DFT results

compound; symmetry; case; functional; remark; thermoelectric power at 900 K and a carrier density of 1e+18 cm⁻³ [μV/K]; thermoelectric power at 900 K and a carrier density of 1e+19 cm⁻³ [μV/K]; thermoelectric power at 900 K and a carrier density of 1e+20 cm⁻³ [μV/K]; thermoelectric power at 900 K and a carrier density of 1e+21 cm⁻³ [μV/K]
IGZO; R3m, no. 160; hole carriers; HSE06+SOC; -; 823; 624; 427; 237
RuMo2Se4; P-1, no. 2; hole carriers; r2SCAN+SOC; The undoped crystal's own electrons and holes change the coefficient by 10 μV/K or more up to 10¹⁸ per cm³ at 600 K and up to 10¹⁹ at 900 K, and the second set's often at heavier doping and lower temperature too. Those values, of which some even have their sign reversed, hang on the gap, and on giving electrons and holes the same relaxation time. r2SCAN usually makes a gap too narrow. HSE06 gives these bands a gap of 0.85 eV; -2; 204; 284; 133
HT-lithium cobalt dioxide; -; electron carriers; r2SCAN+U+SOC; -; -880; -682; -484; -289
zirconium(I) bromide; R-3m, no. 166; electron carriers; r2SCAN+SOC; The undoped crystal's own electrons and holes change the coefficient by 10 μV/K or more up to 10²¹ per cm³ at 300 K, up to 10²¹ at 600 K and up to 10²¹ at 900 K, and the second set's often at heavier doping and lower temperature too. Those values, of which some even have their sign reversed, hang on the gap, and on giving electrons and holes the same relaxation time. r2SCAN usually makes a gap too narrow. HSE06 gives these bands a gap of 0.14 eV; -20; -22; -37; -130